amorphous-phase InGaZnO4, Zn atom (bonded to 5 O at 1.99 to 2.21 Å), undefected host, quenched structure no. 5 by LAK on r²SCAN geometries (remark: such values missed their lab check; a learned potential made the glass) => nuclear quadrupole coupling constant C_Q of ⁶⁷Zn 19.8 MHz